Within PBEsol+DMFT, D022 niobium trialuminide ((110) biaxial strain, ε = -1.6%) is found to have a theoretical band gap of 0.00 eV. In experiments on unstrained NbAl3 (tI8 (Al3Ti type), I4/mmm), the band gap is 0 eV (a metal, no gap).